Computed values

We ran HSE06 on a (010) slab of SrLa5Au6 (Cmmm) (7.9 Å thin film) (remark: doubtful: it includes the strain energy of another functional's geometry) and found that its surface energy is 0.80 J/m². When a (100) slab of Ti2Ta2Zn (Fmmm) (6.9 Å thin film) is calculated with r²SCAN, the surface energy is 2.21 J/m². We ran LDA on a (010) slab of Ti3MoCo2Si3 (Amm2) (21.5 Å thin film) (remark: doubtful: it includes the strain energy of another functional's geometry) and found that its surface energy is 2.96 J/m². When a (110) slab of Ta3WMo2 (P4/mmm) (6.8 Å thin film) is calculated with GAM (remark: doubtful: it includes the strain energy of another functional's geometry), the surface energy is 3.46 J/m². We ran HSE06 on a (11-20) slab of TiZnGa (P-6m2) (12.5 Å thin film) (remark: doubtful: it includes the strain energy of another functional's geometry) and found that its surface energy is 1.47 J/m². We ran WC on a (110) slab of Rh8In (I4/mmm) (11.5 Å thin film) (remark: doubtful: it includes the strain energy of another functional's geometry) and found that its surface energy is 2.71 J/m². We ran HISS+SOC on a (100) slab of Ag2Sn (I4/mmm) (3.6 Å thin film) (remark: doubtful: it includes the strain energy of another functional's geometry) and found that its surface energy is 0.69 J/m². When a (11-20) slab of CdInPSe (R3m) (6.3 Å thin film) is calculated with MACE-MPA-0 (machine-learned potential), the surface energy is 0.42 J/m².